| formula | space group | case | method | remark | result |
|---|---|---|---|---|---|
| splitting of a free F3NO molecule into neutral NF3 and O fragments | - | - | r2SCAN-D4//ωB97X-D3(BJ) | not checked against measurements | bond strength (BDE, 0 K) 3.34 eV |
| HfO2 | Pca21 | vacancy of O next to a vacancy of O, charge -1, spin 1/2, on the O site with 4 Hf at a mean 2.18 Å and the O site with 4 Hf at a mean 2.18 Å, about C1 symmetry, nucleus: Hf with 6 O at 2.06 to 2.22 Å, 3.4 Å from the atom with the most spin | HSE06 | hardly checked against measurements for such a metal; this charge is never the stable one; the electron may be partly the host's own; the orbital term is left out, and may be large; the isotropic part lacks core polarization | ¹⁷⁷Hf A-tensor eigenvalue of smallest magnitude -12.5 MHz; ¹⁷⁷Hf principal hyperfine coupling constant (middle by magnitude) -15.8 MHz; hafnium-177 hyperfine interaction tensor eigenvalue farthest from zero -18.0 MHz |
| isolated neutral Cl–Sb diatomic system | - | lowest electronic state found, relative to the separate atoms | scalar-relativistic CCSD(T) | not checked against measurements | pair potential V(r) at r = 0.4 Å 2901.4 eV; pair potential V(r) at r = 0.45 Å 2108.2 eV; pair potential V(r) at r = 0.5 Å 1576.7 eV; pair potential V(r) at r = 0.6 Å 937.2 eV; pair potential V(r) at r = 0.7 Å 557.9 eV; pair potential V(r) at r = 0.8 Å 342.0 eV |
| gas-phase dissociative electron attachment e⁻ + Co(CO)(NO)(CNMe) → Co(NO)(CNMe)⁻ + CO | - | CNMe: methyl isocyanide | r2SCAN-D4//ωB97X-D3(BJ) | not checked against measurements | thermodynamic energy threshold E_thr at 0 K 0.83 eV |
| hydroxylated monoclinic ZrO2(-111), with 4.5 bridging OH per nm² | - | reaction O-H* + MoCl5 → O-MoCl4* + HCl at a full inhibitor layer of bis(dimethylamino)dimethylsilane (bound by SiMe2(NMe2)2 + H* → SiC4H12N* + C2H7N; 2.3 per nm²), 1.33 nm² cell | rev-vdW-DF2//r2SCAN+rVV10 | not checked against measurements; a structure isn't fully relaxed; from a constrained structure, not a true saddle; the reference layer relaxed to a lower form | energy of the transition state with respect to the separated reactants 3.02 eV; E_a from the adsorbed state 3.41 eV; inhibitor-induced shift in transition-state energy (inhibited minus uninhibited surface, each at its best site) 4.72 eV |
| gas-phase dissociative electron attachment e⁻ + AlMe(OiPr) → AlMe + OiPr⁻ | - | - | B2GP-PLYP-D3(BJ)//ωB97X-D3(BJ) | not checked against measurements | thermodynamic energy threshold E_thr at 0 K 1.74 eV |
| electron-impact ion-pair formation from gas-phase Te(OH) giving Te⁺ + OH⁻ | - | - | CCSD(T)//ωB97X-D3(BJ) | not checked against measurements | thermodynamic energy threshold E_thr at 0 K 9.68 eV |
| amorphous SiO2 with 4.1 OH per nm² | - | reaction [C4H7O2]* + HfCl4 → Cl* + [C4H7O2]HfCl3 at a full inhibitor layer of butanoic acid (bound by nPrCOOH + OH* → C4H7O2* + H2O; 3.4 per nm²), less one molecule per cell,, 1.45 nm² cell | ωB97M-V//r2SCAN+rVV10 | not checked against measurements; a higher saddle may lie on the way; an unconfirmed saddle; one patch of a glass that a learned potential made; the slab has a lower form | energy of the transition state with respect to the separated reactants -0.04 eV; E_a from the adsorbed state 1.93 eV |
| gaseous LaO | - | name: lanthanum monoxide | ωB97X-D3(BJ) | - | r(La-O) 1.899 Å |
| short-circuited Ir(001)/BaTiO3(001)/Ir(001) capacitor with a tetragonal P4mm film | - | 16 cation planes thick, ending in TiO2 below and BaO above, fcc Ir strained to fit the film, abrupt single-domain model, polarized away from the top interface, at the interface that the polarization points away from | r2SCAN+rVV10 | not checked against measurements | interplanar distance from the film's interfacial cation layer to the nearest electrode plane 2.67 Å; buckling of the interfacial electrode plane 0.29 Å; Bader charge per unit area of the electrode half nearer the interface 0.21 e/nm²; average Bader charge of the film's outermost O atoms -1.20 e; Δz_max of the film's O beyond its outermost cations 0.41 Å |
| W (110), bare | - | reaction [C5H4N]* + HfCp2Me2 → Me* + [C5H4N]Hf(C5H5)2Me* (HfCp2Me2 = bis(cyclopentadienyl)dimethylhafnium) at a full inhibitor layer of pyridine (bound by pyridine → C5H4N* + ½ H2; 4.7 per nm²), 1.48 nm² cell | r2SCAN+rVV10 | not checked against measurements; a higher saddle may lie on the way; from a constrained structure, not a true saddle | energy of the transition state with respect to the separated reactants 1.94 eV; E_a from the adsorbed state 2.63 eV |
| interstitial H in amorphous In-Ga-Zn oxide (In:Ga:Zn = 2:3:1) | - | 174-atom sample no. 4 | r2SCAN + transition-state theory | a learned potential made the glass; the activation energy is too high, to judge by measurements | common logarithm of the defect's diffusion coefficient in cm² s⁻¹, charge state +1, 100 °C -19.4; common logarithm of the defect's diffusion coefficient in cm² s⁻¹, charge state +1, 200 °C -15.7; common logarithm of the defect's diffusion coefficient in cm² s⁻¹, charge state +1, 300 °C -13.4; common logarithm of the defect's diffusion coefficient in cm² s⁻¹, charge state +1, 400 °C -11.6 |